Computed values

When a Pb substitutional on Mg (Pb_Mg) (next to 8 Pt and 4 Zn) in ordered Mg0.75Zn0.25Pt (C2/m) (1 in 12) is calculated with PBEsol (remark: doubtful), the density of states within about 0.4 eV of the Fermi level is 0.250 states/eV per atom.
When a slab cut parallel to the (100) plane of Ca2Ni2Ge (about 9 Å thick (on the ordered crystal's own axes), with Ba for the outermost Ca) is calculated with r²SCAN-L, the work function is 1.96 eV.
When a (11-20)-oriented surface of Pd3Ni4 (R3m) (5.2 Å film) is calculated with PBEsol, the density of states within about 0.2 eV of the Fermi level is 1.798 states/eV per atom, the spin polarisation near the Fermi level is -78.74 % and the largest spin moment on one atom is 0.975 μB.
When a Ni substitutional on Cu (Ni_Cu) in UCuAs2 (P4/nmm) (1 in 8) is calculated with LDA (remark: doubtful: it includes the strain energy of another functional's geometry), the substitution energy is -0.72 eV.
We ran AM05 on a Ni substitutional on Fe (Ni_Fe) in monoclinic FeAsO4 (P21/c) (1 in 8) (remark: not the ground state) and found that its largest spin moment on one atom is 3.941 μB.
When LaHBr2 (P63/mmc) is calculated with HSE06+D3, the volume is 26.0 Å³/atom.
When the (110) surface of MgIr2In (Fm-3m) (11.1 Å film) is calculated with HISS, the work function is 4.60 eV.
When a (100)-oriented surface of BaAg2BSe4 (I-42m) (13.6 Å film) is calculated with LDA, the density of states within about 0.2 eV of the Fermi level is 0.426 states/eV per atom.
We ran HSE06 on a neutral Mo vacancy (site 4 of 5) in TaWMo5 (I4mm) (35-atom cell, from the pure elements) (remark: doubtful: it includes the strain energy of another functional's geometry) and found that its formation energy is 4.67 eV.
When a Ni substitutional on Fe (Ni_Fe) in FeAl3Si2 (Pbcn) (1 in 4) is calculated with SevenNet-0 (machine-learned potential), the substitution energy is 0.74 eV.
We ran HSE06 on a neutral In interstitial in La9In3C2 (P-3m1) (28-atom cell, from the pure elements) (remark: doubtful: it includes the strain energy of another functional's geometry) and found that its formation energy is 1.28 eV.
When a Fe substitutional on Ni (Fe_Ni) in La2NiPtO6 (C2/m) (1 in 4) is calculated with DD-RSH-CAM (remark: not the ground state), the computed widest gap near the Fermi level is 2.685 eV, the computed gap between filled and empty levels is 0.000 eV, the net spin moment of the cell is 10 μB and the largest spin moment on one atom is 4.133 μB.